Calculated properties

Crystal & Space group & Theory & Remark & Result \\
\hline
Ag2 In1 Sc3 & P4/mmm, No. 123 & BEEF-vdW & - & B0 71 GPa \\
Ba3RuO5 & Immm & MS-PBEl & - & magnetic moment 0.13 μ_B/atom \\
Ge2 S1 Se1 & Pmc2_1, No. 26 & rev-vdW-DF2 & - & hole effective mass (harmonic mean over directions) 0.429 m_e \\
Cu1 Sb2 Sr1 & P4/nmm, No. 129 & DFT-LDA & doubtful: it includes the strain energy of another functional's geometry & formation energy from the elements -0.51 eV per atom \\